Simulation summary

Q: What does r2SCAN+D4 give for VSCl (space group #12)?
A: The shear modulus is 19 GPa and the Young's modulus is 47 GPa.

Q: What does r²SCAN give for Hf2Te (space group #194)?
A: The shear modulus is 66 GPa and the Young's modulus is 164 GPa.

Q: What does r²SCAN give for Pd6AuZn (space group C2/m)?
A: The volume is 15.0 Å³/atom.

Q: What does r2SCAN+rVV10 give for a (110) slab of C6ON4 (space group #14)?
A: The surface energy is 0.16 J/m2.